Simulation summary

[r²SCAN+rVV10] amorphous SiO2 with 4.1 OH per 100 Å² of surface, reaction O-H* + Hf(NMe2)4 → O-Hf(NMe2)3* + HNMe2 (Hf(NMe2)4 = tetrakis(dimethylamido)hafnium) at a full inhibitor layer of CF3COOH (bound by CF3COOH + OH* → C2O2F3* + H2O; 3.4 per nm²), 1.45 nm² cell (remark: not checked against measurements; from a constrained structure, not a true saddle; one patch of a glass that a learned potential made; the slab has a lower form): transition-state energy (relative to the separated reactants) = -0.09 eV, activation barrier (from the adsorbed state) = 0.57 eV
[r²SCAN+rVV10] amorphous Si3N4 surface with 4.3 NH2 nm⁻² and 4.3 NH nm⁻², reaction [C3H6Cl2Si]H* + RuO4 → [C3H6Cl2Si]ORuO2(OH)* at a full inhibitor layer of trichloro(propyl)silane (bound by Si(nPr)Cl3 + H* → SiC3H7Cl2* + HCl; 2.6 per nm²), 1.16 nm² cell (remark: not checked against measurements; its edge-sharing tetrahedra may be unusually reactive; one patch of a glass that a learned potential made; the slab has a lower form): transition-state energy (relative to the separated reactants) = 0.69 eV, activation barrier (from the adsorbed state) = 1.15 eV, reaction energy (from the separated reactants to the adsorbed products) = -0.93 eV
[optB88-vdW//r²SCAN+rVV10] bare ruthenium(0001), reaction NiCp2 → C10H9Ni* + H* (by C-H scission; NiCp2 = bis(cyclopentadienyl)nickel), 1.01 nm² cell (remark: r2SCAN+rVV10 missed its lab check on barriers; crowded by its periodic images): transition-state energy (relative to the separated reactants) = -3.23 eV
[HSE06-D3(BJ)//r²SCAN+rVV10] amorphous Al2O3 with 7.2 OH per 100 Å² of surface, reaction Mo(CO)6 → Mo(CO)5* + CO at a full inhibitor layer of methanethiol (bound by MeSH + OH* → CH3S* + H2O; 4.5 per nm²), less one molecule per cell,, 1.11 nm² cell (remark: not checked against measurements; from a constrained structure, not a true saddle; one patch of a glass that a learned potential made; the slab has a lower form): transition-state energy (relative to the separated reactants) = 1.62 eV, activation barrier (from the adsorbed state) = 2.46 eV